Computed values

| Crystal | System | Functional | Remark | min. E<sub>seg</sub>, E(most stable segregation site) − E(most stable site in bulk Cu) [eV] |
|---|---|---|---|---|
| Ag at the Σ13 (320)[001] symmetric tilt grain boundary in fcc Cu | 1.45 solute atoms per nm² | r2SCAN | this method missed its lab check | -0.68 |